MACE-MPA-0 (machine-learned potential) predicts that a neutral vacancy on the N sublattice (site 3 of 6) in AlIn2N3 (#8) (24-atom cell, μ_i = μ_i(pure element)) has a formation energy E_f of 2.51 eV.

PET-OMat-S (machine-learned potential) gives a neutral Li interstitial in hexagonal diamond Si (P63/mmc) (48-atom cell, from the pure elements) a formation energy E_f of 0.02 eV.

DFT-r2SCAN gives a neutral Sc vacancy in ScInAl2N4 (P3m1) (32-atom cell) an average outward displacement of the defect's nearest neighbors of 0.130 Å and a largest host-atom relaxation distance of 0.209 Å.

DFT-PBEsol gives Ge2SiC (P3m1) a V/N of 16.4 Å³ per atom.